Simulation summary

When AgAsS2 in C2/c is calculated with HSE, the calculated E_g is 1.41 eV. In experiments on AgAsS2 (phase not stated), the band gap is 2.11 eV (295 K, indirect, polarization parallel to crystal axis, indirect absorption edge).

When tetragonal C1 La1 Si2 V2 in P4/mmm is calculated with r²SCAN, the magnetic moment at the V site is 0.68 Bohr magnetons, the magnetic moment at the Si site is -0.03 Bohr magnetons and the magnetic moment at the C site is -0.12 Bohr magnetons.

We ran r²SCAN on Pa2CH2 in P-3m1 and found that its heat of formation is -0.51 eV per atom.

When cubic N1 Pd2 Zr4 in Fd-3m is calculated with r²SCAN, the reflectivity at 450 nm is 42 %, the reflectivity at 550 nm is 43 %, the reflectivity at 633 nm is 52 % and the reflectivity at 650 nm is 53 %.

We ran r2SCAN+rVV10 on monoclinic C5H6CoO4 in P2/c and found that its T_N is 11 K, its magnetic transition temperature (MFA) is 24 K, its θ_CW is -24 K, its total magnon bandwidth W_mag is 4.1 meV, its maximum spin wave speed c_max is 2.4 km/s and its minimum magnon velocity v_min is 0.44 km/s.

When rhombohedral F6 Tc1 Tl1 in R-3m is calculated with r²SCAN, the in-plane (ab) electron effective mass is 11 mₑ and the electron effective mass m_e* along the c direction is 1.0 mₑ.

When orthorhombic Sn3 Ti2 in Cmce is calculated with r²SCAN, the bulk resistivity times mean free path along the axis where the product is largest is 56.6 ×10⁻¹⁶ Ω m².

When tetragonal Al4 In1 Pt3 Sr2 in P-4m2 is calculated with r²SCAN, the minimum Pt–Al interatomic distance is 2.53 Å, the minimum In–Al interatomic distance is 2.68 Å and the minimum Sr–Al interatomic distance is 3.32 Å.

When trigonal Cl6 Li1 Mn1 Tl1 in P312 is calculated with r2SCAN+U+rVV10, the energy separation to the next valence band of the same spin is 0.00 eV.

We ran r2SCAN+U shifted to the HSE06 gap on NiUO4 in Imma and found that its refractive index n_a at 589 nm is 2.43, its n_b(589 nm) is 2.45 and its index of refraction for c-polarized light (589 nm) is 2.21.

When orthorhombic selenium oxydifluoride (SeOF2) in Pca21 is calculated with r2SCAN+rVV10, the heat of formation is -1.47 eV per atom.

When Rb3La2HoTe6 in C2/m is calculated with r2SCAN+rVV10 shifted to the HSE06 gap, the long-wavelength refractive index is 2.43, the clamped-ion dielectric permittivity ε(∞) is 5.90, the refractive index at 589 nm is 2.71, the birefringence in the long-wavelength limit is 0.149, the refractive-index anisotropy at 589 nm is 0.257 and the threshold energy for direct absorption of 1 per micrometer is 2.77 eV.

We ran r²SCAN on rhombohedral Cu8 Mg3 Sc1 in R3m and found that its plasma frequency is 5.00 eV, its r.m.s. Fermi speed is 4.82 ×10⁵ m/s, its electrical resistivity times electron MFP is 11.1 ×10⁻¹⁶ Ω m², its lowest Drude plasma frequency is 4.69 eV, its maximum plasma frequency is 5.58 eV and its resistivity × MFP along the best axis is 9.64 ×10⁻¹⁶ Ω m².

When hexagonal Co5 Fe1 Ge3 in P63/mcm is calculated with r²SCAN, the mean atomic volume is 11.6 Å^3/atom.

We ran r²SCAN on YPt2In7 in I4/mmm and found that its C11 is 117 GPa, its C12 is 61.7 GPa, its C13 is 58.0 GPa, its C33 is 127 GPa, its C44 is 36.8 GPa and its C66 is 40.7 GPa.

When tetragonal Ba2 Co1 Cu2 O2 S2 in I4/mmm is calculated with r²SCAN, the shear modulus is 42.8 GPa, the Young's modulus of elasticity is 110 GPa, the negative ratio of transverse to axial strain is 0.28, the crystallographic density D_x is 5.95 g/cm3, the K is 83.3 GPa and the universal elastic anisotropy (A_U) is 0.21.